At the HSE06 level, a (001) slab of rock-salt ThC (7.9 Å thick layer) (remark: doubtful: it includes the strain energy of another functional's geometry) shows a surface energy per unit area of 1.0 J/m². According to PBEsol, V substituting for Cr in CrMn2Ni in P4/mmm (1 in 8) (remark: doubtful) has a substitutional energy of -0.5 eV. At the r2SCAN+rVV10+SOC level, Sb at the As position (next to 1 As and 3 Pd) in rhombohedral Pd3IrAs8 in R-3 (1 in every 16 substituted) shows a N(E) within ~0.4 eV of EF of 0.315 states/eV per atom. At the HSE06 level, a (100) slab of tetragonal IrTi2Ge2 in P4/mnc (12.8 Å thick layer) shows a WF of 3.9 eV. At the PBEsol level, a (001) film of Y5InTe4 (about 9 Å thick (on the ordered crystal's own axes), with Tl for the outermost In) shows a WF of 3.3 eV. At the r2SCAN level, Cl at the Si position (site 1 of 2) in beta-FeSi2 (1 in every 16 substituted) shows a lattice parameter along the a axis of 9.946 Å, a b lattice parameter of 7.816 Å, a cell length c of 7.758 Å, an average distance from the dopant site to its 9 nearest neighbors of 2.550 Å and a change in cell volume per atom of 2.806 %. At the HISS level, trigonal Co2CdF6 in P-31m shows a theoretical bandgap energy of 5.2 eV. According to LDA, Ca at the Nb position in 2H-NbS2 in P6_3/mmc (1 in every 8 substituted) (remark: doubtful: it includes the strain energy of another functional's geometry) has a substitutional energy of 1.8 eV.